With DFT-PBE, we obtain for a (110) slab of chalcopyrite In₀.₅Ga₀.₅P (4.0-Å-thick slab) an electron affinity of 3.67 eV.

Calculations on a (110) slab of TiCuAl₂ (space group P4/mmm) (8.1-Å-thick slab) with DFT-PBE (remark: doubtful: it includes the strain energy of another functional's geometry) yield an E_surf of 1.36 J/m2.

Calculations on a (110) thin film of LuAuSn (film thickness ~7 Å) with DFT (LDA) yield a density of states N(E) averaged over approximately E_F ± 0.2 eV of 0.978 states/eV per atom.

Calculations on the (010) surface of GeSiO4 (space group Cc) (8.9 Å film) with HSE06@PBE yield a calculated minimum direct energy gap of 3.229 eV.

With TPSS, we obtain for a Sn-for-Si substitution (site 4 of 4) in Hf₂TiMoSi₄ (space group Pm) (1 out of 16) (remark: doubtful: it includes the strain energy of another functional's geometry) a substitution energy of 2.24 eV.

With MACE-MPA-0 (machine-learned potential), we obtain for a neutral Ru vacancy in B20 RuGe (Ge-rich limit, 32-atom supercell) an E_f of 0.32 eV.

Calculations on a neutral native S interstitial in InGaS₃ (space group R32) (calculated in a cell of 30 atoms) with DFT-PBE yield a maximum host-atom displacement of 0.747 Å.

As measured, the (110) surface of InSb (F-43m) has an electron affinity of 4.59 eV (single crystal, (110) face, photoelectric threshold minus gap). Calculations on a (110) slab of zinc-blende indium(III) antimonide (6.9-Å-thick slab) with DFT-r2SCAN yield an electron affinity of 4.35 eV.

Calculations on a (111) slab of Cu3Au-type ZrIr₃ (11.5-Å-thick slab) with PW91 yield an electron work function of 4.77 eV.

Calculations on a (112̄0) slab of Na₂PdC₂ (space group P3̄m1) (8.9-Å-thick slab) with DFT-r2SCAN yield an ionisation energy of 3.74 eV.

Experimentally, bulk Al2O3 (α, R-3c) has a band gap of 8.8 eV (direct). Calculations on a (0001) slab of α-aluminium oxide (6.5-Å-thick slab) with DFT (LDA) yield a calculated minimum direct energy gap of 5.202 eV.

With PW91, we obtain for an isolated sheet of Sn₂Ge₂Se₇O (remark: doubtful) an electron work function of 5.62 eV.